- BiSbSeTe2 [R3m], sheet, 3 layers: HSE06 hybrid DFT theoretical electronic band gap 0.51 eV
- KHg2 [Imma], (110) surface, 4.3 Å film: r2SCAN meta-GGA WF 2.67 eV
- WSSe [No. 160], 2D sheet, number of layers: 2: PET-OMAD-S+D3(BJ) (machine-learned potential) energy of cleavage 0.97 J/m²
- Ni3Sn2Bi2 [C2/m]: r2SCAN meta-GGA ΔH_f -0.01 eV per atom
- YNi2B2C [I4/mmm]: DFT (PBEsol) DOS near E_F (about ±0.2 eV) 0.475 states/eV per atom
- tetragonal BaSnF4, substitutional bismuth impurity at the tin site, substitution level 1/4: PBE+D3(BJ) energy of substitution 2.28 eV
- Ni2GeSi [Pmn21], (010) surface, 10.7 Å film: DFT (PBE) DOS near E_F (about ±0.2 eV) 0.441 states/eV per atom
- Ga2SeS [No. 164], 2D sheet, number of layers: 3: PBE+D3 theoretical minimum vertical band gap 1.476 eV
- zinc-blende InP [F-43m], (110) surface, 10.5 Å film: HSE06@PBE E_vac − E_VBM 5.58 eV [lab value: ionisation energy = 5.77 eV (single crystal, (110) face, 1x1 surface)]
- Ge5SiN8 [Pm], Se substituting for N (site 2 of 8), 1 in 16: DFT (PBEsol) a 8.095 Å, b-axis lattice constant 3.041 Å, c-axis length 8.204 Å, average distance from the dopant site to its 3 nearest neighbors 2.478 Å, relative change in volume per atom 3.199 %
- In2GaAl2As5 [No. 8]: HSE06@PBE theoretical minimum vertical band gap 1.299 eV
- SnSi11 [No. 8], neutral missing silicon atom (site 9 of 11), simulation box of 36 atoms: DFT (PBE) theoretical HOMO-LUMO gap 0.000 eV